Computed values

Q: What does ωB97X-D3(BJ) give for gaseous InBr3(OMe2)⁺ (doublet, cation of: tribromo(dimethyl ether)indium)?
A: The minimum In–Br distance between central atom and ligand is 2.379 Å, the max. central atom-ligand distance d(In-Br) is 2.523 Å, the R_In–O is 2.145 Å, the smallest angle between two In–Br bonds at the same In atom is 71 degrees, the largest bromine–indium–bromine bond angle is 133 degrees and the min ∠Br-In-O is 102 degrees.

Q: What does HSE06 on r2SCAN+rVV10 geometries give for the 8-cation-layer CeO$_{2}$(110) slab (fluorite, Fm-3m) in vacuum (adsorbate-free) (remark: not checked against measurements; the k-mesh can miss a band edge)?
A: The E$_{vac}$ − E$_{CBM}$(bulk) averaged over both faces is 2.62 eV.

Q: What does RPBE//r2SCAN+rVV10 give for MoO2Cl2 adsorbed on bare molybdenum(110) (1.12 nm² surface unit cell) (remark: not checked against measurements; a structure isn't fully relaxed; the adsorbed molecule has a nearly broken bond)?
A: The adsorption energy for molecular (undissociated) adsorption, negative if favourable is -2.46 eV.

Q: What does optB88-vdW//rev-vdW-DF2 give for adsorbed Hf(HI)NI2 on Hf/N-terminated HfN(100) (remark: the same calculation in rev-vdW-DF2 missed its lab check)?
A: The formation energy w.r.t. Hf(s) + HI(g) + NH$_{3}$(g) + H$_{2}$(g) is -6.47 eV.

Task: estimate the rev-vdW-DF2//r2SCAN+rVV10 result for the reaction N-H* + Ru(tmm)(CO)3 → N-Ru(CO)3(tmm·H)* (Ru(tmm)(CO)3 = tricarbonyl(trimethylenemethane)ruthenium) at a full inhibitor layer of dichlorodimethylsilane (bound by SiMe2Cl2 + H* → SiC2H6Cl* + HCl; 2.6 per nm²) on amorphous Si$_{3}$N$_{4}$, surface groups: 4.3 NH$_{2}$/nm² + 4.3 NH/nm² (1.16 nm² surface unit cell) (remark: not checked against measurements; from a constrained structure, not a true saddle; its edge-sharing tetrahedra may be unusually reactive; one patch of a glass that a learned potential made; the slab has a lower form).
Answer: transition-state level, with the zero of energy at the separated reactants 2.24 eV, reaction barrier from the adsorbed state 2.73 eV and ΔE$_{TS}$, inhibited minus uninhibited surface, each at its best site 1.85 eV

Task: estimate the B2GP-PLYP-D3(BJ)//ωB97X-D3(BJ) result for the gas-phase dissociative ionization e⁻ + Zr(SiH3)(OMe)3 → Zr(SiH3)(OMe)2 + OCH3⁺ (rearranged) + 2 e⁻ (remark: not checked against measurements).
Answer: 0 K thermochemical threshold energy 12.42 eV

Task: estimate the transition-state theory on r2SCAN+rVV10 result for the reaction MoO2Cl* + H2 → MoHO2* + HCl on a-HfO$_{2}$ (6.7 OH/nm²) bearing O-MoO$_{2}$Cl* from O-H* + MoO$_{2}$Cl$_{2}$ → O-MoO$_{2}$Cl* + HCl (1.19 nm² surface unit cell, gas-phase pressure of 10 Pa) (remark: not checked against measurements; no saddle was found; one patch of a glass that a learned potential made).
Answer: decadic logarithm of the reaction probability per incident molecule at 250 °C -15.2

Q: What does r2SCAN + dilute-defect thermodynamics give for the Rh self-interstitial in RhSi (P2$_{1}$3, no. 198) (most favourable hollow-site position identified, excluding dumbbell configurations) (remark: not checked against measurements)?
A: The E$_{f}$^eff (300 °C, stoichiometric) is 4.11 eV, the effective defect formation energy E$_{f}$,eff from the local Arrhenius slope of concentration at 300 °C, off-stoichiometric with 0.2 at.% excess Rh is 3.03 eV and the effective defect formation energy E$_{f}$,eff from the local Arrhenius slope of concentration at 300 °C, off-stoichiometric with 0.2 at.% excess Si is 5.25 eV.

Q: What does r2SCAN-D4//ωB97X-D3(BJ) give for gaseous SiH(NsBu2) (name: (di-sec-butylamido)hydridosilicon) (remark: not checked against measurements; more diffuse functions might bind the anion more)?
A: The adiabatic EA is 0.34 eV and the anion vertical detachment energy is 0.44 eV.

Q: What does transition-state theory on rev-vdW-DF2//r2SCAN+rVV10 give for tricarbonyl(cycloheptatriene)molybdenum adsorbed on a full inhibitor layer of butylphosphonic acid (bound by BuPO3H2 → PC4H10O3* + ½ H2; 5.6 per nm²) on bare TiN(100) slab (1.78 nm² surface unit cell, gas-phase pressure of 10 Pa) (remark: not checked against measurements; with estimated vibrations)?
A: The log10(equilibrium coverage) of the molecularly adsorbed species at 250 °C, as a fraction of sites and with reactions neglected is -11.2.

Q: What does LC-ωPBE-D3(BJ)/SMD//B3LYP-D4 give for the aqueous cleavage of the V-O bond of VO(OH)2-OVO(OH)2 (a cluster model of V2O5) by HCl (3 further explicit waters, etchant at 1 mol/L, its parts already together, a path on which the metal first binds the new group) (remark: this method missed its lab check; includes the metal's uptake of water; the metal may hold too few waters; forms with a further bridge, which can be much lower, were left out)?
A: The G$_{rel}$ of the reactant complex (RC) at 25 °C, with the infinitely separated reactants set to zero is 19.9 kJ mol⁻¹, the free energy of TS1 (V–Cl formation with H transfer) relative to the isolated reactants at 25 °C is 54.9 kJ mol⁻¹, the ΔG of the intermediate vs. separated reactants (bond intact, new ligand other than H2O on the metal, 25 °C) is 26.1 kJ mol⁻¹, the ΔG of TS2 vs. separated reactants (V–O cleavage, 25 °C) is 44.0 kJ mol⁻¹ and the relative Gibbs energy of the post-reaction complex (25 °C, separated reactants as zero) is 22.7 kJ mol⁻¹.

Task: estimate the HSE06-D3(BJ)//r2SCAN+rVV10 result for the reaction Cu* + CO(g) → Cu(CO)* at a top Cu atom (originally bonded to 4 Cl) on CuCl$_{2}$ (001) (surface unit cell of 1.67 nm²) (remark: not checked against measurements; a lower magnetic state may exist; an electron also moves, which the equation doesn't show; its electronic state is in doubt).
Answer: reaction energy of the ligand uptake step 1.53 eV

Q: What does r2SCAN+rVV10 give for wurtzite GaN with Mg on 8.33% of the cation sites and Sn on 8.33% of the cation sites (stress-free, one quasi-random Ga40Mg4Sn4N48 cell)?
A: The Bader charge of Ga (average) is 1.66 e, the Bader charge of Mg (average) is 1.70 e, the Bader charge of Sn (average) is 2.04 e and the Bader charge of N (average) is -1.69 e.

Q: What does transition-state theory on r2SCAN+rVV10 (no better than guessing on published processes) give for the initial uptake of WF6 with no inhibitor on bare Co(0001) versus amorphous SiO2 with 4.1 OH per nm² (precursor at 10 Pa) (remark: this method missed its lab check on sticking probabilities; first steps on ideal surfaces, not a film's selectivity; one patch of a glass that a learned potential made; the limits are for a further step that takes 1 s or no time; the slab has a lower form; this approach missed its lab check on selectivity; uptake on Co(0001) may be too high)?
A: The lower bound on log10 of the ratio of uptake rates, Co(0001) to SiO$_{2}$, at 250 °C is -0.3, the lower bound on log10 of the ratio of uptake rates, Co(0001) to SiO$_{2}$, at 400 °C is -2.8, the lower bound on log10 of the ratio of uptake rates, Co(0001) to SiO$_{2}$, at 550 °C is -4.4, the upper bound on log10 of the uptake-rate ratio, Co(0001) to SiO$_{2}$, at 250 °C is 4.8, the upper bound on log10 of the uptake-rate ratio, Co(0001) to SiO$_{2}$, at 400 °C is 4.8 and the upper bound on log10 of the uptake-rate ratio, Co(0001) to SiO$_{2}$, at 550 °C is 4.6.

Task: estimate the r2SCAN-D4//ωB97X-D3(BJ) result for the gas-phase reaction between VOCl$_{3}$ and HCl yielding the addition product V(OH)Cl$_{4}$ (remark: not checked against measurements).
Answer: ΔH‡(298 K) relative to separated reactants on the singlet surface 82.3 kJ mol⁻¹

Q: What does ωB97X-D3(BJ) give for gaseous RuO2Br2⁺ (doublet, cation of: dibromodioxoruthenium)?
A: The zero-point energy E$_{ZP}$ is 0.240 eV, the harmonic wavenumber of the lowest-frequency vibration is 102 cm-1 and the harmonic wavenumber of the highest-frequency mode is 1097 cm-1.